{"compound": "C₂NdNi", "space_group": "Amm2", "method": "r²SCAN", "highest phonon energy [meV]": 170}
{"compound": "AlLa₃MnSe₇", "space_group": "P6₃", "system": "absolute temperature 300 K", "method": "r2SCAN+rVV10", "cubic forces at classical thermal displacements percent of harmonic": 18, "four phonon percent of heat carrying phonons scattering": 7, "tunnelling percent of conductivity": 16}